Computed values

Mg2Pd in I41/amd, V_{Mg}^0 defect (14-fold site), periodic cell with 48 atoms / MS-PBEl / DOS within ~0.4 eV of E_F 0.379 states/eV per atom
ordered PtS0.25Se1.75 in P3m1, I_{Se} defect (site 1 of 7), 1 of 21 replaced / SOGGA / DOS within ~0.4 eV of E_F 0.298 states/eV per atom